crystal; space group; system; method; remark; result
4H-silicon carbide; P6₃mc; complex of a silicon-on-carbon antisite and a silicon-on-carbon antisite, 4H polytype, charge 0, Cs symmetry, local vibrational mode: the 2nd highest of 5, mainly a stretch of Si-Si, in a phonon gap; RPBE at r²SCAN's lattice; its lab check passed, but had no case like this; harmonic wavenumber 668 cm-1
oxidative attack of H₂O₂ together with HF on the Si–Si bond of the silicon model cluster SiH₂F-SiH₃ in water; -; one-step oxidation mechanism, with 3 additional explicit waters, etchant as a preformed complex at 1 M; LC-ωPBE-D3(BJ)/SMD//B3LYP-D4; this method missed its lab check; "Gibbs energy of the reactant complex relative to the separated reactants (25 °C) 20.8 kJ/mol; Gibbs energy of the transition state relative to the separated reactants (3 Si-O bonds form, Si-Si breaks, O-O breaks and 4 H transfers, 25 °C) 92.4 kJ/mol; Gibbs energy of the product complex relative to the separated reactants (25 °C) -511.8 kJ/mol"